* ordered NaCuSe0.75S0.25 (P-6m2, No. 187): r²SCAN density 4.40 g/cm³, energy above competing phases 34 meV/atom, cohesive energy 3.28 eV/atom